Computed values

We ran PBE+D3(BJ) on Sb2Te3 (R-3m, no. 166) (-0.75% [11-20] uniaxial strain) and found that its lowest zone-centre optic mode frequency (negative when imaginary) is 51.94 cm-1.
We ran PBE on Na2O4W (Cmcm, no. 63) and found that its lowest zone-centre optic mode frequency (negative when imaginary) is 33.99 cm-1.
When NbO7ScSr3 (I4mm, no. 107) is calculated with SevenNet-l3i5 (machine-learned potential), the lowest zone-centre optic mode frequency (negative when imaginary) is -121.5 cm-1.
When Al3As4In2P (Cm, no. 8) is calculated with MACE-MPA-0 (machine-learned potential), the lowest zone-centre optic mode frequency (negative when imaginary) is 54.28 cm-1.